First-principles data

At the RPBE on r2SCAN+rVV10 geometries level, a short-circuited IrO2(100)/Hf0.5Zr0.5O2(001)/IrO2(100) capacitor with a polar Pca2_1 film and O-terminated electrodes (8 cation planes thick, ordered alloy, rutile IrO2 strained to fit the film, abrupt single-domain model, polarization counted from cubic fluorite, with 1 O removed for each outermost cation at its top interface, polarized away from the top interface) (remark: the same calculation in HSE06 missed its lab check; an electrode reconstructed) shows an electron Schottky barrier height with polarization pointing away from the interface of 2.11 eV, an electron barrier height for polarization directed toward the interface of 1.26 eV, a Φ_p (P pointing away from the interface) of 2.01 eV and a hole injection barrier at the electrode to which the polarization points of 2.87 eV.
According to PBEsol on r2SCAN+rVV10 geometries, a polar Pca2_1 Hf0.5Zr0.5O2(001) slab between the (110) faces of two tungsten electrodes shorted together (8 cation planes thick, ordered alloy, bcc W strained to fit the film, abrupt single-domain model, polarization counted from cubic fluorite, with Sr in place of all the outermost cations and 1 O removed for each outermost cation at its top interface, polarized away from the top interface) (remark: the same calculation in HSE06 missed its lab check) has an electron Schottky barrier height with polarization pointing away from the interface of 0.84 eV, an electron barrier height for polarization directed toward the interface of 1.79 eV, a Φ_p (P pointing away from the interface) of 3.21 eV and a hole injection barrier at the electrode to which the polarization points of 2.26 eV.
According to HSE06 band edges on the r2SCAN+rVV10 line-up, t-KNbO3(001) (space group P4mm) between Ru-terminated RuAl(001) electrodes in short circuit (16 cation planes thick, ending in NbO2 below and KO above, CsCl-type RuAl strained to fit the film, abrupt single-domain model, polarized away from the top interface) (remark: this method missed its lab check; the electrode is strained by up to 5.8%; sensitive to the k-mesh; carriers spilled into the film in r2SCAN+rVV10, so barriers and fields reflect a pinned band edge, not the interface) has an electron Schottky barrier height with polarization pointing away from the interface of 0.36 eV, an electron barrier height for polarization directed toward the interface of -0.16 eV, a Φ_p (P pointing away from the interface) of 2.55 eV and a hole injection barrier at the electrode to which the polarization points of 3.07 eV.
According to PBEsol on r2SCAN+rVV10 geometries, a short-circuited TiN(111)/Hf0.5Zr0.5O2(001)/TiN(111) capacitor with a polar Pca2_1 film and Ti-terminated electrodes (8 cation planes thick, ordered alloy, rock-salt TiN strained to fit the film, abrupt single-domain model, polarization counted from cubic fluorite, with W in place of all the outermost cations and 1 O added for each outermost cation at its top interface, polarized toward the top interface) (remark: the same calculation in HSE06 missed its lab check; sensitive to spin) has an electron Schottky barrier height with polarization pointing away from the interface of 0.89 eV, an electron barrier height for polarization directed toward the interface of 2.03 eV, a Φ_p (P pointing away from the interface) of 3.21 eV and a hole injection barrier at the electrode to which the polarization points of 2.07 eV.
At the PBEsol with a finer k-mesh on r2SCAN+rVV10 geometries level, a shorted capacitor of polar (Pca21) Hf0.5Zr0.5O2 (111) between Pt(111) electrodes (6 cation planes thick, ordered alloy, fcc Pt strained to fit the film, abrupt single-domain model, polarization counted from cubic fluorite, with 1/2 H added for each outermost cation at its top interface, polarized away from the top interface) (remark: the same calculation in HSE06 missed its lab check) shows an electron Schottky barrier height with polarization pointing away from the interface of 1.81 eV, an electron barrier height for polarization directed toward the interface of 2.04 eV, a Φ_p (P pointing away from the interface) of 2.19 eV and a hole injection barrier at the electrode to which the polarization points of 1.97 eV.
According to PBEsol on r2SCAN+rVV10 geometries, a short-circuited VN(111)/Hf0.5Zr0.5O2(001)/VN(111) capacitor with a polar Pca2_1 film and N-terminated electrodes (8 cation planes thick, ordered alloy, rock-salt VN strained to fit the film, abrupt single-domain model, polarization counted from cubic fluorite) (remark: the same calculation in HSE06 missed its lab check; an electrode reconstructed; sensitive to spin) has an electron barrier height for polarization directed toward the interface of 2.95 eV and a hole injection barrier at the electrode to which the polarization points of 1.16 eV.
According to TASK on r2SCAN+rVV10 geometries, an m-phase (P21/c) ZrO2(001) capacitor with Rh(110) top and bottom electrodes shorted together (8 cation planes thick, clamped to the polar phase's lattice, twofold axis a along the polar phase's long axis, fcc Rh strained to fit the film, abrupt single-domain model) (remark: the same calculation in HSE06 missed its lab check) has a Φ_Bn averaged over both interfaces of 1.73 eV and a Φ_Bp (mean of top and bottom interfaces) of 3.22 eV.
At the LDA on r2SCAN+rVV10 geometries level, a parallel-plate capacitor of wurtzite-type Al0.67Sc0.33N(0001) with both W(110) plates grounded (8 cation planes thick, ordered alloy with zigzag chains of the rarer cation, bcc W strained to fit the film, abrupt single-domain model, with 1/3 N removed for each outermost cation at its top interface, polarized away from the top interface) (remark: the same calculation in HSE06 missed its lab check) shows an electron Schottky barrier height with polarization pointing away from the interface of 0.70 eV, an electron barrier height for polarization directed toward the interface of 1.16 eV, a Φ_p (P pointing away from the interface) of 2.09 eV and a hole injection barrier at the electrode to which the polarization points of 1.63 eV.
At the RPBE on r2SCAN+rVV10 geometries level, a shorted capacitor of wurtzite AlN (0001) between Ti-ended TiN(111) electrodes (8 cation planes thick, rock-salt TiN strained to fit the film, abrupt single-domain model, with 1/3 N added for each outermost cation at its top interface, polarized away from the top interface) (remark: the same calculation in HSE06 missed its lab check) shows an electron Schottky barrier height with polarization pointing away from the interface of 2.60 eV, an electron barrier height for polarization directed toward the interface of 2.18 eV, a Φ_p (P pointing away from the interface) of 1.73 eV and a hole injection barrier at the electrode to which the polarization points of 2.15 eV.
According to HSE06 band edges on the r2SCAN+rVV10 line-up, a shorted capacitor of polar (Pca21) ZrO2 (001) between LaO-ended LaNiO3(001) electrodes (8 cation planes thick, cubic perovskite LaNiO3 strained to fit the film, abrupt single-domain model, polarization counted from cubic fluorite) (remark: this method missed its lab check; the electrode is strained by up to 5.7%; an electrode reconstructed) has an electron Schottky barrier height with polarization pointing away from the interface of 3.12 eV, an electron barrier height for polarization directed toward the interface of 2.75 eV, a Φ_p (P pointing away from the interface) of 2.39 eV and a hole injection barrier at the electrode to which the polarization points of 2.76 eV.
At the RPBE on r2SCAN+rVV10 geometries level, the CoSi2(001)/Pca2_1-Hf0.5Zr0.5O2(001)/CoSi2(001) junction in short circuit with Si termination of both electrodes (8 cation planes thick, ordered alloy, fluorite-type CoSi2 strained to fit the film, abrupt single-domain model, polarization counted from cubic fluorite, with 1/2 H added for each outermost cation at its top interface, polarized away from the top interface) (remark: the same calculation in HSE06 missed its lab check; the electrode is strained by up to 5.1%) shows an electron Schottky barrier height with polarization pointing away from the interface of 1.21 eV, an electron barrier height for polarization directed toward the interface of 1.36 eV, a Φ_p (P pointing away from the interface) of 2.91 eV and a hole injection barrier at the electrode to which the polarization points of 2.76 eV.
According to LDA on r2SCAN+rVV10 geometries, a polar Pca2_1 ZrO2(111) slab between the (0001) faces of two ruthenium electrodes shorted together (6 cation planes thick, hcp Ru strained to fit the film, abrupt single-domain model, polarization counted from cubic fluorite, with 1 O removed for each outermost cation at its top interface, polarized toward the top interface) (remark: the same calculation in HSE06 missed its lab check) has an electron Schottky barrier height with polarization pointing away from the interface of 1.23 eV, an electron barrier height for polarization directed toward the interface of 0.97 eV, a Φ_p (P pointing away from the interface) of 2.52 eV and a hole injection barrier at the electrode to which the polarization points of 2.79 eV.
At the HSE06 band edges on the r2SCAN+rVV10 line-up level, a shorted capacitor of tetragonal (P4mm) PbTiO3 (001) on SrO-ended SrRuO3(001) and under Au(001) (17 cation planes thick, ending in TiO2, cubic perovskite SrRuO3 and fcc Au strained to fit the film, abrupt single-domain model, polarized away from the top interface) (remark: this method missed its lab check; the top electrode is strained by up to 5.7%; sensitive to the k-mesh; carriers spilled into the film in r2SCAN+rVV10, so barriers and fields reflect a pinned band edge, not the interface) shows an electron Schottky barrier height with polarization pointing away from the interface of 1.40 eV, an electron barrier height for polarization directed toward the interface of 0.13 eV, a Φ_p (P pointing away from the interface) of 1.46 eV and a hole injection barrier at the electrode to which the polarization points of 2.72 eV.
According to TASK on r2SCAN+rVV10 geometries, a slab of Pca2_1 Hf0.5Zr0.5O2(111) in contact on both sides with the (111) surface of short-circuited rhodium electrodes (6 cation planes thick, ordered alloy, fcc Rh strained to fit the film, abrupt single-domain model, polarization counted from cubic fluorite, with 1/2 N added for each outermost cation at its top interface, polarized toward the top interface) (remark: the same calculation in HSE06 missed its lab check) has an electron Schottky barrier height with polarization pointing away from the interface of 2.52 eV, an electron barrier height for polarization directed toward the interface of 2.78 eV, a Φ_p (P pointing away from the interface) of 2.81 eV and a hole injection barrier at the electrode to which the polarization points of 2.56 eV.
According to TASK on r2SCAN+rVV10 geometries, a polar Pca2_1 ZrO2(001) slab between the (110) faces of two tungsten electrodes shorted together (8 cation planes thick, bcc W strained to fit the film, abrupt single-domain model, polarization counted from cubic fluorite, with 1/2 O removed and 1/2 F added for each outermost cation at its top interface, polarized away from the top interface) (remark: the same calculation in HSE06 missed its lab check) has an electron Schottky barrier height with polarization pointing away from the interface of 1.70 eV, an electron barrier height for polarization directed toward the interface of 2.25 eV, a Φ_p (P pointing away from the interface) of 3.43 eV and a hole injection barrier at the electrode to which the polarization points of 2.87 eV.
At the HSE06 band edges on the r2SCAN+rVV10 line-up level, a metal–ferroelectric–metal stack (Pca2_1 Hf0.5Zr0.5O2 (001) film, HfN (001) electrodes, short-circuited) (8 cation planes thick, ordered alloy, rock-salt HfN strained to fit the film, abrupt single-domain model, polarization counted from cubic fluorite) (remark: this method missed its lab check; the film became distorted at an interface) shows an electron Schottky barrier height with polarization pointing away from the interface of 2.39 eV, an electron barrier height for polarization directed toward the interface of 1.40 eV, a Φ_p (P pointing away from the interface) of 3.36 eV and a hole injection barrier at the electrode to which the polarization points of 4.35 eV.
At the TASK on r2SCAN+rVV10 geometries level, a short-circuited TiB2(0001)/ZrO2(001)/TiB2(0001) capacitor with a polar Pca2_1 film and B-terminated electrodes (8 cation planes thick, AlB2-type TiB2 strained to fit the film, abrupt single-domain model, polarization counted from cubic fluorite) (remark: the same calculation in HSE06 missed its lab check) shows an electron Schottky barrier height with polarization pointing away from the interface of 1.86 eV, an electron barrier height for polarization directed toward the interface of 2.62 eV, a Φ_p (P pointing away from the interface) of 3.30 eV and a hole injection barrier at the electrode to which the polarization points of 2.54 eV.
At the r2SCAN+rVV10 level, a shorted capacitor of (0001)-oriented wurtzite-type GaN with (001)-oriented, SrO-terminated SrNbO3 electrodes (8 cation planes thick, cubic perovskite SrNbO3 strained to fit the film, abrupt single-domain model) (remark: the same calculation in HSE06 missed its lab check; an electrode reconstructed; carriers spilled into the film in r2SCAN+rVV10, so barriers and fields reflect a pinned band edge, not the interface; in GaN, electron barriers came out too high and hole barriers too low) shows an electron Schottky barrier height with polarization pointing away from the interface of 2.24 eV, an electron barrier height for polarization directed toward the interface of -0.54 eV, a Φ_p (P pointing away from the interface) of 0.07 eV and a hole injection barrier at the electrode to which the polarization points of 2.85 eV.
According to r2SCAN+rVV10, a shorted capacitor of wurtzite ZnO (0001) between Hf(0001) electrodes (8 cation planes thick, hcp Hf strained to fit the film, single domain) (remark: the same calculation in HSE06 missed its lab check; an interface reacted; sensitive to the k-mesh; a band edge is near the Fermi level in r2SCAN+rVV10, so carriers may spill into the film) has an electron Schottky barrier height with polarization pointing away from the interface of -0.16 eV, an electron barrier height for polarization directed toward the interface of 0.06 eV, a Φ_p (P pointing away from the interface) of 1.34 eV and a hole injection barrier at the electrode to which the polarization points of 1.12 eV.
According to spin-polarized r2SCAN+rVV10 on geometries relaxed without spin, a short-circuited RuO2(100)/Hf0.5Zr0.5O2(001)/RuO2(100) capacitor with a polar Pca2_1 film and O-terminated electrodes (8 cation planes thick, ordered alloy, rutile RuO2 strained to fit the film, abrupt single-domain model, polarization counted from cubic fluorite, with 1/2 O removed and 1/2 N added for each outermost cation at its top interface, polarized away from the top interface) (remark: the same calculation in HSE06 missed its lab check; an electrode reconstructed; sensitive to spin) has an electron Schottky barrier height with polarization pointing away from the interface of 2.89 eV, an electron barrier height for polarization directed toward the interface of 1.82 eV, a Φ_p (P pointing away from the interface) of 1.70 eV and a hole injection barrier at the electrode to which the polarization points of 2.77 eV.
According to RPBE on r2SCAN+rVV10 geometries, a short-circuited TaC(111)/HfO2(001)/TaC(111) capacitor with a polar Pca2_1 film and C-terminated electrodes (8 cation planes thick, rock-salt TaC strained to fit the film, single domain, polarization counted from cubic fluorite) (remark: the same calculation in HSE06 missed its lab check; an electrode reconstructed; an interface reacted) has an electron barrier height for polarization directed toward the interface of 3.28 eV and a hole injection barrier at the electrode to which the polarization points of 1.42 eV.
According to RPBE on r2SCAN+rVV10 geometries, a short-circuited TaN(111)/Hf0.5Zr0.5O2(001)/TaN(111) capacitor with a polar Pca2_1 film and Ta-terminated electrodes (10 cation planes thick, ordered alloy, rock-salt TaN strained to fit the film, abrupt single-domain model, polarization counted from cubic fluorite) (remark: the same calculation in HSE06 missed its lab check; an electrode reconstructed) has an electron Schottky barrier height with polarization pointing away from the interface of 0.90 eV, an electron barrier height for polarization directed toward the interface of 1.64 eV, a Φ_p (P pointing away from the interface) of 3.26 eV and a hole injection barrier at the electrode to which the polarization points of 2.52 eV.
At the PBEsol on r2SCAN+rVV10 geometries level, a short-circuited TaC(111)/ZrO2(001)/TaC(111) capacitor with a polar Pca2_1 film and Ta-terminated electrodes (8 cation planes thick, rock-salt TaC strained to fit the film, abrupt single-domain model, polarization counted from cubic fluorite) (remark: the same calculation in HSE06 missed its lab check) shows an electron Schottky barrier height with polarization pointing away from the interface of 0.69 eV and an electron barrier height for polarization directed toward the interface of 1.42 eV.
At the RPBE on r2SCAN+rVV10 geometries level, a wurtzite-type Zn0.67Mg0.33O(0001) capacitor with Al-terminated NiAl(001) electrodes at zero bias (8 cation planes thick, ordered alloy with zigzag chains of the rarer cation, CsCl-type NiAl strained to fit the film, single domain) (remark: the same calculation in HSE06 missed its lab check; an interface reacted; sensitive to the k-mesh; carriers spilled into the film in r2SCAN+rVV10, so barriers and fields reflect a pinned band edge, not the interface) shows an electron Schottky barrier height with polarization pointing away from the interface of -0.57 eV, an electron barrier height for polarization directed toward the interface of -0.22 eV, a Φ_p (P pointing away from the interface) of 2.40 eV and a hole injection barrier at the electrode to which the polarization points of 2.05 eV.